When the (11-22) NiAs-type CuSn surface (No. 194) is calculated with RPBE, the sulfur adsorption energy calculated with the RPBE functional is -0.61 eV.
When the (100) surface of RhIrP (Fm-3m) is calculated with RPBE, the sulfur adsorption energy calculated with the RPBE functional is -2.02 eV.
When the (0001) rhombohedral V3AuC2 surface (No. 166) is calculated with RPBE, the sulfur adsorption energy calculated with the RPBE functional is 0.29 eV.
We ran RPBE on the (001) orthorhombic W2MoAu2Si5 surface (No. 59) and found that its sulfur adsorption energy calculated with the RPBE functional is -0.54 eV.
When a (101)-oriented surface of orthorhombic Ag3As (trisilver arsenide) (No. 59) (slab: large) is calculated with RPBE, the sulfur adsorption energy calculated with the RPBE functional is 0.31 eV.